r²SCAN predicts that a Ga atom (bonded to 4 O; 3.18 Å from the defect) at an O vacancy holding two H (charge +2; as one H on metal and a hydroxyl; the missing O was bonded to 2 In, 1 Ga and 1 Zn; nearest metals Ga at 1.9 Å, In at 2.2 Å, In at 2.6 Å, Zn at 2.6 Å and Zn at 3.5 Å) in amorphous InGaZnO4 of low density (4.75 g/cm³) (remark: such values missed their lab check; a learned potential made the glass) has a quadrupole coupling C_Q of ⁷¹Ga of -16.1 MHz and a field-gradient asymmetry η of 0.72.